r2SCAN run on ordered PbSe0.75S0.25 (Pm-3m) finished: mean atomic volume = 28.6 Å^3/atom
HSE06@PBE run on PbPS3, sheet finished: calculated bandgap = 2.80 eV
RPBE+D3 run on hcp Mg (P63/mmc), at 2 GPa (remark: doubtful) finished: average Fermi velocity = 9.016 10⁵ m/s
GFN1-xTB (tight binding) run on ordered Zr0.25Ti0.75O2 (P-4m2), -3% uniaxial strain along [001] finished: strain energy E_s = 1.979 meV/atom, uniaxial stress (tension positive) = -1.986 GPa
rev-vdW-DF2 run on TaMo3S4Se4 (P3m1) finished: mean atomic volume = 19.5 Å^3/atom
HSE06@PBE run on In2Ga2SSe3, sheet, -0.75% biaxial strain in its plane (remark: doubtful) finished: E_vac − E_VBM = 6.48 eV
PBE run on Pb2SeCTe5 (P3m1) (remark: doubtful: it includes the strain energy of another functional's geometry) finished: formation energy per atom = 0.39 eV atom⁻¹
PBE run on ordered Hf0.5Ti0.5O2 (Pc), +1% uniaxial strain along [100], other dimensions held (remark: doubtful: the k-points may have missed a band edge, or a crossing of bands) finished: calculated bandgap = 2.81 eV; vs experiment: Hf0.5Ti0.5O2 (orthorhombic, Pbcn): optical gap 3.42 eV (film, annealed, indirect allowed transition, XPS Hf:Ti 0.38:0.62, optical absorption)
AM05 run on NaBeAs (P63/mmc), started as P63/mmc finished: calculated minimum direct band gap = 1.638 eV
r2SCAN run on PtNi5 (Pmmm) (remark: doubtful: it includes the strain energy of another functional's geometry) finished: formation energy per atom = -0.02 eV atom⁻¹
PBE+D3(BJ) run on ε-InSe, -3% biaxial strain in the (0001) plane finished: strain energy E_s = 14.52 meV/atom, average in-plane normal stress (+ tensile, − compressive) = -2.606 GPa
EAM (force field) run on ordered W0.5Mo0.5Co3 (P-6m2), at 10 GPa finished: mean atomic volume = 11.6 Å^3/atom